Simulation summary

crystal  symmetry  case  theory  result
Sr2TiIrO6  Fm-3m  -  DFT-r2SCAN  EFG Vzz (Sr) 0.00 ×10²¹ V/m²; EFG Vzz (Ti) 0.00 ×10²¹ V/m²; EFG Vzz (Ir) 0.00 ×10²¹ V/m²; EFG Vzz (O) 8.07 ×10²¹ V/m²; electric field gradient asymmetry η at the oxygen nucleus 0.00; magnitude of CQ(O) 5.00 MHz
tetragonal CeAgSb₂  P4/nmm, tetragonal  -  r2SCAN+rVV10  normalized volume derivative of the magnetic moment, (V/M)(dM/dV) 1.02; bulk modulus 65.1 GPa
Y2FeRhGa4  Amm2  -  DFT-r2SCAN  distance between nearest gallium atoms 2.50 Å; first-neighbor distance r(Fe–Ga) 2.56 Å; first-neighbor distance r(Rh–Ga) 2.61 Å; first-neighbor distance r(Y–Rh) 2.92 Å; first-neighbor distance r(Y–Fe) 2.96 Å
monoclinic CuMgV₂O₇  P2/c, monoclinic  -  DFT-r2SCAN  distance to the convex hull 11 meV per atom; cohesive energy of the solid 5.49 eV atom⁻¹; volumetric mass density 3.69 g/cm^3
tetragonal PdCrTiO₆  P4₂nm, tetragonal  -  DFT-HSE06  calculated band gap 1.9 eV
tetragonal NaLi₂VSe₄  I4̄2m, tetragonal  -  r2SCAN+rVV10  first-neighbor distance r(V–Se) 2.28 Å; first-neighbor distance r(Li–Se) 2.55 Å; first-neighbor distance r(Na–Se) 2.94 Å
tetragonal AgZnGa  I4mm, tetragonal  -  DFT-r2SCAN  product of resistivity and electron mean free path along the least favourable axis 15.1 ×10⁻¹⁶ Ω m²
tetragonal Ba₂PdAu  P4/mmm, tetragonal  -  DFT-r2SCAN  magnitude of CQ(Pd) 6.36 MHz; highest pure quadrupole resonance frequency of palladium 1.91 MHz
tetragonal Ca₂Au₃Zn₄Sn  P4̄m2, tetragonal  119Sn Mössbauer spectrum  DFT-r2SCAN  chemical isomer shift of tin relative to SnO₂ or CaSnO₃ 1.92 mm/s; quadrupole splitting (QS) at the Sn site 0.99 mm/s; EFG Vzz (Sn) -12.0 ×10²¹ V/m²; electric field gradient asymmetry η at the tin nucleus 0.00
monoclinic C₅H₇ClNO₄PZn  P2₁/c, monoclinic  -  r2SCAN+rVV10  modulus of rigidity 8.7 GPa; E 23.0 GPa; Poisson ratio 0.32; volumetric mass density 2.15 g/cm^3; bulk modulus 19.4 GPa; AU 1.2
monoclinic C₄H₈CuN₄O₈  C2/c, monoclinic  -  r2SCAN+rVV10 shifted to the HSE06 gap  principal refractive index at 589 nm (27° from a) 1.53; refractive index at 589 nm at 49° to the c axis 1.74; real part of the refractive index for E ∥ b at 589 nm 1.77
triclinic Cu₂Mn₃Sn(PO₄)₆  P1, triclinic  -  r2SCAN+U  effective mass of electrons at an angle of 10° to the crystallographic a axis 3.6 m_0; electron mass 21° off the [110] direction 6.5 m_0
monoclinic Ca₂GdRuO₆  Pc, monoclinic  155Gd Mössbauer spectrum  DFT-r2SCAN  Gd isomer shift relative to the SmPd₃ source 0.53 mm/s; quadrupole coupling eQV_zz at the Gd site -8.07 mm/s; EFG Vzz (Gd) -18.3 ×10²¹ V/m²; electric field gradient asymmetry η at the gadolinium nucleus 0.80
rhombohedral AlCrF₆  R3̄, rhombohedral  -  r2SCAN+U  valence-band hole effective mass within the ab plane 6.8 m_0; hole effective mass along the c axis 5.3 m_0
RbGdBeF6  P21/m  -  DFT-r2SCAN  Curie point 0.021 K; mean-field critical temperature 0.077 K; paramagnetic Curie temperature θp 0.077 K; bandwidth of the spin-wave dispersion 0.013 meV
RbB3O5  C2/c  -  DFT-r2SCAN  first-neighbor distance r(B–O) 1.37 Å; first-neighbor distance r(Rb–O) 2.74 Å